Simulation summary

Task: estimate the r2SCAN+rVV10 result for an α-cristobalite SiO$_2$(101) surface carrying 4.9 fluorine atoms per nm² on which 2.5 oxygen atoms per nm² have then been exchanged for 2 F apiece (A = 1.63 nm² per surface cell).
Answer: Bader charge state (average net charge) of newly added F attached to 1 Si -0.86 e and mean bonded F-Si interatomic distance, added F attached to 1 Si 1.574 Å

Q: What does r2SCAN on r2SCAN+rVV10 geometries give for a C atom (bonded to H, O and 2 C) of intact adsorbed AlMe2(OiPr) on bare amorphous InGaZnO4 (coverage 0.86 per nm²) (remark: one small patch, and a learned potential made the glass)?
A: The Bader charge on C in the ground state is 0.46 e, the Bader charge on C in the core-hole state, including the charge of the hole is -0.57 e and the gain in QTAIM electron population of the adsorbate due to the core hole (exaggerates the charge transfer) is 0.14.